Crystal; Symmetry; Case; Theory; Remark; Segregation energy per Ge atom from the bulk to the relaxed fracture surface (negative for an embrittler) [eV]; Relaxed (W_sep − W_sep,pure)/W_sep,pure [%]; Ideal work of separation to form two relaxed surfaces [J/m²]
silicon; Fd-3m; (111) cleavage through a layer of substitutional Ge on Si sites, Γ_Ge = 7.8 nm⁻² (1 per primitive 2D cell), cell charge q = 0, cleaved between atomic planes spaced by 2.36 Å; PBEsol on rescaled r2SCAN geometries; not checked against measurements; -0.17; -6.6; 3.04